First-principles data

Q: What does optB88-vdW//rev-vdW-DF2 give for Al(CH3)3* + NiCl2* -> Al(CH3)3Cl* + NiCl* on Al-terminated Ni2Al3 (10-11) (remark: this method puts whole depositions too far uphill)?
A: The reaction energy E_rxn, non-interacting separate adsorbates is 0.00 eV.

Task: estimate the harmonic transition-state theory on rev-vdW-DF2 result for the reaction Ru(acac)2(CO)2* + O* → Ru(acac)2(CO)* + CO2* on Ru(10-11) (acac: acetylacetonate) (remark: this method missed its lab check on barriers; the barrier may be far too high, as the path may not begin at the reactant's lowest pose; only an estimate, as no saddle converged).
Answer: log10 of the forward rate constant in site⁻¹ s⁻¹ at 200 °C and unit coverages -6.1, log10 of the forward rate constant in site⁻¹ s⁻¹ at 300 °C and unit coverages -2.6, log10 of the forward rate constant in site⁻¹ s⁻¹ at 400 °C and unit coverages -0.1 and log10 of the reverse rate constant in s⁻¹ at 300 °C, per site at unit coverages 1.0

Q: What does HSE06 (partly with r2SCAN force constants) + T-matrix and Boltzmann transport give for a Gd atom occupying a Ga lattice site in ZnInGaO4 in R3m, rhombohedral (ordered structure, neutral defect, directionally averaged) (remark: the same calculation in r2SCAN missed its lab check; the real, disordered material conducts heat much less well)?
A: The lattice thermal conductivity κ_L (300 K, 1e17 defects/cm³) is 24.6 W/mK, the lattice thermal conductivity at room temperature for a defect concentration of 1 × 10¹⁸ cm⁻³ is 24.5 W/mK, the κ_ph (T = 300 K, n_def = 1 × 10¹⁹ cm⁻³) is 23.7 W/mK, the lattice thermal conductivity κ_L (300 K, 1e20 defects/cm³) is 19.8 W/mK and the κ_ph (T = 300 K, n_def = 1 × 10²¹ cm⁻³) is 12.1 W/mK.

Q: What does r2SCAN+rVV10 give for Cl2 on bare La2O3(0001) in its hexagonal polymorph (coverage 0.83 × 10¹⁴ cm⁻², molecular state) (remark: partly dissociated, with a bond stretched by over 18%)?
A: The shortest interfacial Cl-La bond, adsorbate Cl to substrate La is 2.91 angstrom, the shortest interfacial Cl-O bond, adsorbate Cl to substrate O is 1.83 angstrom and the largest Δr(Cl–Cl) upon adsorption is 0.523 angstrom.

Task: estimate the DD-RSH-CAM result for Nb on As's site in alpha-As2Te3 in C2/m (on the 4i site with 6 Te neighbours at a mean 2.87 Å) (remark: a charge may not be stable; a further charge may be stable; this method missed its lab check).
Answer: highest stable charge state 2 e and lowest stable defect charge state -2 e

Q: What does r2SCAN+rVV10 give for a supported Ru_3 cluster on W(110) with a half-monolayer (2×1) adlayer of O in 3-fold hollows (lowest-energy configuration found, surface reaction allowed) (remark: this method missed its lab check; may include a change of the surface itself; it reacts with the surface, and a lower structure may well be missing)?
A: The E_b/n relative to isolated adatoms (positive = attractive) is 0.26 eV.

Q: What does PBEsol on HSE06 geometries give for a Mo interstitial in 4H-SiC (4H polytype, charge +2, spin 1, about Cs symmetry, nucleus: C with 4 Si at 1.86 to 2.07 Å and 1 Mo at 2.13 Å, 2.13 Å from the atom with the most spin) (remark: the ground state is unsure)?
A: The ¹³C Fermi contact term a is 1.28 MHz, the axial component b of the carbon-13 hyperfine tensor (A∥ = a + 2b) is -3.85 MHz and the spin-up minus spin-down electron count in the atom's Voronoi cell is 0.186 electrons.

Q: What does DFT (r2SCAN) give for an O atom (bonded to 1 In and 3 Zn; 3.97 Å from the defect) at interstitial H (charge -1; as a hydroxyl; nearest metals Zn at 2.5 Å, Zn at 2.5 Å, Zn at 2.5 Å, Zn at 2.8 Å and Ga at 3.2 Å) in amorphous In-Ga-Zn oxide (In:Ga:Zn = 1:1:4) (remark: not checked against measurements; a learned potential made the glass; it may ionize in a larger cell; metals trap two of the electrons, and in HSE06 such forms are almost never as stable as charge +1; without the cell's charged background, about 0.2 eV higher per unit of positive charge; with the core hole its sign may differ)?
A: The O 1s BE shift (initial state only) vs. mean O BE of the defect-free film is 0.37 eV and the initial-state ΔBE(O 1s) vs. the same atom without the defect is 0.32 eV.

Q: What does DFT (r2SCAN) give for an O atom (bonded to 2 In and 1 Ga; 2.94 Å from the defect) at an O vacancy holding one H (charge +1; as H on metal; the missing O was bonded to 2 In and 2 Ga; nearest metals Ga at 1.9 Å, Ga at 2.4 Å, In at 2.4 Å, In at 2.8 Å and In at 3.4 Å) in amorphous In-Ga-Zn-O (In:Ga:Zn = 2:3:1) (remark: not checked against measurements; a learned potential made the glass; without the cell's charged background, about 0.2 eV higher per unit of positive charge; with the core hole its sign may differ)?
A: The O 1s BE shift (initial state only) vs. mean O BE of the defect-free film is 0.29 eV and the initial-state ΔBE(O 1s) vs. the same atom without the defect is -0.02 eV.

Task: estimate the hybrid DFT (HSE06) result for oxygen vacancy in amorphous mixed In–Y oxide, metal ratio In:Y = 5:1 (average of 5 O sites with 3 nearest-neighbor In) (remark: a learned potential made the glass; not checked against measurements; the RPA puts such levels lower in energy; some of its traps are shallow in r2SCAN, and may ionise in a larger cell; leaves out sites that trap nothing; at some sites another trap is over 1 eV lower).
Answer: charge-state transition level (2+/0) under the CBM -0.46 eV, +2/0 defect level depth below the conduction band edge (positive = below E_C), after any hop to a lower-energy site in each charge state -0.62 eV and +2/0 charge transition level below the conduction-band edge, without any site change between charge states 0.01 eV

Task: estimate the HSE06 on r2SCAN geometries result for a Zn atom (neighbours O at 1.87, 1.91 and 1.93 Å; nearest metal In at 3.05 Å; 1.96 Å from the defect) at an O vacancy with one H 4.2 Å away (charge 0; as H on metal; the missing O was bonded to 1 In and 2 Ga; the metals nearest to the vacant site are In at 1.9 Å, Zn at 2.0 Å, In at 2.4 Å, In at 2.5 Å and Ga at 3.4 Å) in amorphous In-Ga-Zn-O (In:Ga:Zn = 4:1:1) (remark: not checked against measurements; a learned potential made the glass; the structure isn't a minimum in HSE06; the isotropic part lacks core polarization; this form is never the stable one in HSE06).
Answer: ⁶⁷Zn isotropic hyperfine parameter A_iso 11.4 MHz, principal ⁶⁷Zn HFCC (smallest in magnitude) 5.1 MHz, principal value of A(⁶⁷Zn) with the second-largest magnitude 7.1 MHz and principal value of A(⁶⁷Zn) with the largest magnitude 21.9 MHz

Q: What does ωB97M-V/C-PCM//B3LYP-D4 give for the aqueous cleavage of the Si-O bond of Si(OSiH3)(OH)2-OSiH3 (a cluster model of SiO2) by water (no further explicit waters, etchant at 1 mol/L, associative path) (remark: this method missed its lab check; the change with temperature is unreliable)?
A: The lg(k/s⁻¹) per bond from Eyring theory in pure H2O at 80 °C is -9.0 and the lg(k/s⁻¹) per bond from Eyring theory in pure H2O at 160 °C is -6.0.